CoPt$_4$Zn [P4/mmm] was studied in r2SCAN, where its volume equals 14 Å³ per atom.
Within PBEsol, Ba2Cu [I4/mmm] (remark: without LO-TO splitting) is found to have a top optical phonon of 106 cm⁻¹.
Within r2SCAN, AlGaInN$_3$ [P3m1] is found to have a volume of 12 Å³ per atom.
As$_3$BiSiSnZn$_2$ [P1] was studied in PBEsol, where its volume equals 25 Å³ per atom.
Within HSE06, MoPt2-type Pt$_2$W (+2% (001) biaxial strain) is found to have a calculated band gap of 0.0 eV.
Within HSE06, ordered Zn$_{0.5}$Cd$_{0.5}$O [P4/mmm] (uniaxial [001] strain of +1.2%) (remark: doubtful) is found to have a calculated band gap of 0.9 eV.
Within r2SCAN, YScSbAsO8 [I-4m2] is found to have a lattice constant a of 6.949 Å, a lattice constant c of 6.482 Å, a density of 4.865 g/cm³ and a mean distance to the nearest neighbour of 1.848 Å.
Br$_2$Cl$_2$CsInRb$_2$ [P2/m] was studied in r2SCAN (remark: doubtful: the cell and its end members may not have kept one structure), where its energy of mixing from CsRb2InBr4 and CsRb2InCl4 in the P2/m structure equals 14.50 meV/atom.
Pt$_4$Ru$_2$Sc$_3$Zr$_3$ [I4/mmm] was studied in HISS, where its volume equals 18 Å³ per atom.
BiCu$_3$S$_4$ [P-43m] was studied in SOGGA, where its calculated band gap equals 0.0 eV.
Within r2SCAN, As$_2$LuO$_8$Sc [I-4m2] is found to have a static permittivity of 12.
Within PBEsol, Ca$_2$SiZn$_3$ [R-3m] is found to have a density of states within about 0.2 eV of the Fermi level of 0.435 states/eV per atom, a shear modulus (Hill average) of 39.92 GPa, a Young's modulus (Hill average) of 98.51 GPa, an elastic constant C11 of 119.7 GPa, an elastic constant C12 of 35.94 GPa and an elastic constant C13 of 36.53 GPa.
Br$_2$IRb [P6$_3$/mmc] was studied in PBEsol (remark: without LO-TO splitting), where its top optical phonon equals 207 cm⁻¹.
anti-K2NiF4-type Bi$_2$Ca$_4$O (+6.75% shear, axes [001] and [110]) was studied in PBEsol, where its calculated smallest direct gap equals 0.972 eV.
Within HSE06+D3(BJ), 1T-Te$_2$Zr (uniaxial ε_[11-20] = +3%, ε$_⊥$ = 0) (remark: without LO-TO splitting) is found to have a top optical phonon of 235 cm⁻¹.
Within HSE06, PbRh$_5$ [R32] is found to have an energy of formation of 0.1 eV per atom.
Within r2SCAN, HfAgSn2 [P4/mmm] is found to have a density of 10.25 g/cm³, a mean distance to the nearest neighbour of 3.055 Å, a lattice constant a of 4.585 Å, a lattice constant c of 4.038 Å and a mean distance from the Hf site to its 12 nearest neighbours of 3.117 Å.
Al7As2Sb5 [R3m] (-1% uniaxial strain along [11-20]) was studied in r2SCAN, where its calculated band gap equals 0.7 eV.
Within r²SCAN+D3(BJ), Au$_3$Ga$_3$S$_3$SeTe$_2$ [P31m] is found to have an energy of formation of -0.3 eV per atom.
Within PBEsol, CdInSr [C2/m] is found to have an energy of formation of -0.4 eV per atom.
Within HSE06+D3, AsMgSe$_3$ [R-3] is found to have a density of 4.416 g/cm³, a mean distance to the nearest neighbour of 2.392 Å, a lattice constant a of 6.482 Å, a lattice constant c of 20.84 Å and a mean distance from As to its 4 nearest neighbours of 2.327 Å.
Mo$_2$Ni [I4/mcm] was studied in vdW-DF, where its volume equals 15 Å³ per atom.
AsBe$_4$Na$_4$P$_3$ [I4mm] was studied in PBEsol, where its longitudinal speed of sound in a polycrystal equals 6.230 km/s, its transverse speed of sound in a polycrystal equals 3.768 km/s and its elastic Debye temperature equals 492.8 K.
Within SevenNet-l3i5 (machine-learned potential), Fe$_2$S$_4$Sr [I4/m] (lattice fixed to that of BaFe$_2$S$_4$) (remark: without LO-TO splitting) is found to have a top optical phonon of 439 cm⁻¹.
Within GFN1-xTB (tight binding), CGe$_2$Si$_4$Sn [Cm] (-3% (001) biaxial strain) (remark: without LO-TO splitting) is found to have a top optical phonon of 658 cm⁻¹.
Ba$_2$CuNPt [P4/mmm] was studied in PBEsol, where its lowest optical phonon at the zone centre (negative if imaginary) equals 39.05 cm⁻¹.
PdNiF6 [R-3] (+0.75% shear strain between [0001] and [11-20]) was studied in HSE06, where its net moment equals 0.2 μB per atom. Experiment gives unstrained PdNiF6 (LiSbF6 type, R-3) a saturation moment per atom of 0.177 μB (4.2 K, magnetization vs 1/H).
IrRhV [P6$_3$/mmc] was studied in mBEEF, where its volume equals 13 Å³ per atom.
CaWSe4 [I41/a] was studied in mBJ, where its calculated band gap equals 0.8 eV.
AlCaPt$_2$Sr [Imm2] was studied in PET-MAD-S 1.6 (machine-learned potential), where its shear modulus (Hill average) equals 36.35 GPa, its Young's modulus (Hill average) equals 92.39 GPa, its Poisson's ratio (Hill average) equals 0.271, its longitudinal speed of sound in a polycrystal equals 3.803 km/s, its transverse speed of sound in a polycrystal equals 2.132 km/s and its elastic Debye temperature equals 249.8 K.
AgCuZr$_4$ [P4/mmm] was studied in PBEsol, where its resistivity times mean free path, ρλ (in the basal plane) equals 15.26 10⁻¹⁶ Ω m², its resistivity times mean free path, ρλ (along c) equals 22.79 10⁻¹⁶ Ω m², its Poisson's ratio (Hill average) equals 0.333, its longitudinal speed of sound in a polycrystal equals 4.786 km/s, its transverse speed of sound in a polycrystal equals 2.392 km/s and its elastic Debye temperature equals 296.2 K.
Al$_6$Y$_2$Zr [P6/mmm] was studied in r2SCAN, where its energy of formation equals -0.5 eV per atom.